{"compound": "MoIr", "space_group": "R-3m", "method": "PET-OMAD-S (machine-learned potential)", "energy per atom referenced to the P-3m1 structure [meV/atom]": -223.0}
{"compound": "zinc-blende Si0.5Ge0.5", "method": "PW91", "remark": "doubtful: it includes the strain energy of another functional's geometry", "energy per atom referenced to the P-3m1 structure [meV/atom]": -3.98}
{"compound": "trigonal ordered CdSe0.5Te0.5", "space_group": "P3m1", "method": "PBE", "energy per atom referenced to the P-3m1 structure [meV/atom]": -104.6}
{"compound": "SiSn", "space_group": "Pm-3m", "method": "MACE-MPA-0 (machine-learned potential)", "energy per atom referenced to the P-3m1 structure [meV/atom]": 313.3}
{"compound": "rhombohedral bismuth monotelluride", "space_group": "R-3m", "method": "GFN1-xTB (tight binding)", "remark": "doubtful: it relaxed to a cell whose proportions differ from the given one's by over 8%", "energy per atom referenced to the P-3m1 structure [meV/atom]": 159.9}
{"compound": "trigonal H2NiO2", "space_group": "P3m1", "method": "SCAN", "remark": "not the ground state; doubtful: it includes the strain energy of another functional's geometry", "energy per atom referenced to the P-3m1 structure [meV/atom]": 256.7}
{"compound": "cubic InAu3", "space_group": "Pm-3m", "method": "PET-MAD-S 1.6 (machine-learned potential)", "energy per atom referenced to the P-3m1 structure [meV/atom]": -63.39}
{"compound": "hexagonal lanthanum sesquioxide", "space_group": "P6/mmm", "system": "starting from the P321 structure", "method": "WC", "energy per atom referenced to the P-3m1 structure [meV/atom]": 245.9}
{"compound": "BiSe", "space_group": "Fm-3m", "method": "r2SCAN+D4", "remark": "doubtful: it includes the strain energy of another functional's geometry", "energy per atom referenced to the P-3m1 structure [meV/atom]": 205.7}
{"compound": "MgHg2N2", "space_group": "I4/mcm", "method": "PET-OMat-S (machine-learned potential)", "energy per atom referenced to the P-3m1 structure [meV/atom]": 570.6}
{"compound": "hexagonal RuMo", "space_group": "P-6m2", "method": "PET-OMat-S (machine-learned potential)", "energy per atom referenced to the P-3m1 structure [meV/atom]": -58.89}
{"compound": "monoclinic ordered Hg0.5Zn0.5Se", "space_group": "C2/m", "method": "r2SCAN+rVV10", "remark": "doubtful: it includes the strain energy of another functional's geometry", "energy per atom referenced to the P-3m1 structure [meV/atom]": 55.29}
{"compound": "Li2AgF3", "space_group": "P63/mcm", "method": "r2SCAN", "remark": "doubtful: it includes the strain energy of another functional's geometry", "energy per atom referenced to the P-3m1 structure [meV/atom]": 66.50}
{"compound": "β-nickel sulphide", "method": "PBEsol", "remark": "doubtful: it includes the strain energy of another functional's geometry", "energy per atom referenced to the P-3m1 structure [meV/atom]": -87.74}
{"compound": "tetragonal ZnMnTe2", "space_group": "P-4m2", "method": "MACE-MPA-0 (machine-learned potential)", "remark": "not the ground state", "energy per atom referenced to the P-3m1 structure [meV/atom]": -150.1}
{"compound": "rock-salt copper monoiodide", "method": "PET-OMat-S (machine-learned potential)", "remark": "doubtful: it includes the strain energy of another functional's geometry", "energy per atom referenced to the P-3m1 structure [meV/atom]": 221.7}
{"compound": "hexagonal yttrium sesquioxide", "space_group": "P6/mmm", "system": "starting from the P321 structure", "method": "r2SCAN", "remark": "doubtful: it includes the strain energy of another functional's geometry", "energy per atom referenced to the P-3m1 structure [meV/atom]": 190.1}
{"compound": "trigonal H2CdO2", "space_group": "P3m1", "method": "LDA", "energy per atom referenced to the P-3m1 structure [meV/atom]": 194.3}
{"compound": "trigonal VNa2F6", "space_group": "P-31m", "method": "BLYP", "remark": "doubtful: it includes the strain energy of another functional's geometry", "energy per atom referenced to the P-3m1 structure [meV/atom]": -61.62}
{"compound": "cubic CoRh", "space_group": "Pm-3m", "method": "PET-OMat-S (machine-learned potential)", "energy per atom referenced to the P-3m1 structure [meV/atom]": 97.94}
{"compound": "cubic tin monophosphide", "space_group": "F-43m", "method": "PET-MAD-S 1.6 (machine-learned potential)", "energy per atom referenced to the P-3m1 structure [meV/atom]": 275.8}
{"compound": "SbTe", "space_group": "P63/mmc", "system": "started as NiAs type", "method": "PET-OMAD-S (machine-learned potential)", "energy per atom referenced to the P-3m1 structure [meV/atom]": 180.2}